First-principles data

Calculations on Bi substituting for Sn (site 1 of 3) in Ba2Ir3AgSn4 (C222) (1 in 12) with r²SCAN yield an electronic density of states near the Fermi level (within about 0.4 eV) of 0.636 states/eV per atom.
With PBEsol, we obtain for the VMo4(001) surface (C2/m, #12) (slab thickness = 8.0 Å) an E_surf of 3.52 J/m^2.
With PBE0, we obtain for H2CuSe2O6 (P21/c, #14) (remark: not the ground state) a theoretical occupied-unoccupied gap of 4.396 eV and a max. atomic spin moment ms of 0.774 Bohr magnetons.
With HSE06, we obtain for the CdHg2Se3(010) surface (Cc, #9) (slab thickness = 19.5 Å) a theoretical minimum direct band gap of 0.900 eV.